Computed values

Task: estimate the r2SCAN meta-GGA result for La4Ni3Os (Pmm2).
Answer: shear modulus 9 GPa and Young's modulus 26 GPa

Q: What does r2SCAN meta-GGA give for Ta3Ir12Ge2 (C222)?
A: The shear modulus is 151 GPa and the Young's modulus is 386 GPa.

Task: estimate the r2SCAN meta-GGA result for PbGe2O6 (P-31m).
Answer: shear modulus 98 GPa and Young's modulus 251 GPa

Task: estimate the r2SCAN meta-GGA result for Sn4B2O11 (P2).
Answer: shear modulus 73 GPa and Young's modulus 193 GPa

Task: estimate the r2SCAN meta-GGA result for BaCoS2 (P21/m).
Answer: shear modulus 26 GPa and Young's modulus 66 GPa

Task: estimate the r2SCAN meta-GGA result for GdMgBO4 (Pnma).
Answer: shear modulus 82 GPa and Young's modulus 213 GPa

Q: What does r2SCAN meta-GGA give for Ge3Te5 (P-3m1)?
A: The shear modulus is 7 GPa and the Young's modulus is 18 GPa.

Q: What does r2SCAN meta-GGA give for Er5OsGe3 (P63/mcm)?
A: The shear modulus is 40 GPa and the Young's modulus is 102 GPa.

Task: estimate the r2SCAN meta-GGA result for YTi2O4 (Cmcm).
Answer: shear modulus 105 GPa and Young's modulus 268 GPa

Task: estimate the r2SCAN meta-GGA result for Ti7WN8 (P-43m).
Answer: shear modulus 184 GPa and Young's modulus 460 GPa

Q: What does r2SCAN meta-GGA give for gamma-sodium aluminate?
A: The shear modulus is 43 GPa and the Young's modulus is 110 GPa.

Task: estimate the r2SCAN+rVV10 result for cubic calcium fluoride.
Answer: shear modulus 45 GPa and Young's modulus 117 GPa
In the lab, CaF2 (Fm-3m) shows a shear modulus of 42 GPa (cubic, polycrystal, 293 K) and a Young's modulus of 98.6 GPa.